Simulation summary

Q: What does r²SCAN give for the (010) surface of Cu2CdGeS3Te (Cm) (7.9 Å film)?
A: The E_vac − E_CBM is 3.89 eV.

Q: What does PBEsol+D3(BJ) give for an isolated sheet of GeAs2 (Pbam, orthorhombic) (1 ML)?
A: The E_vac − E_CBM is 4.02 eV.

Q: What does r2SCAN+SOC give for the (110) Cs2HgF6 surface (Fm-3m, cubic) (film thickness 6.4 Å)?
A: The E_vac − E_CBM is 7.39 eV.

Q: What does DFT-LDA give for the (100) surface of Sn2HgS3 (I4/mmm) (8.1 Å film)?
A: The E_vac − E_CBM is 3.86 eV.

Task: estimate the DFT-LDA result for an isolated sheet of HfZr2S3Se3 (R3, rhombohedral) (layer count 2) (remark: doubtful).
Answer: E_vac − E_CBM 5.57 eV

Q: What does PBEsol+D3(BJ) give for an isolated sheet of BiSb2GaTe6 (Cm, monoclinic) (1 ML)?
A: The E_vac − E_CBM is 4.40 eV.

Q: What does GGA-PBEsol give for the (11-20) CaHgBr2 surface (R-3m, rhombohedral) (film thickness 4.1 Å)?
A: The E_vac − E_CBM is 2.61 eV.

Q: What does optB88-vdW give for an isolated sheet of YHBrI (P63mc, hexagonal) (1 ML) (remark: doubtful)?
A: The E_vac − E_CBM is 2.79 eV.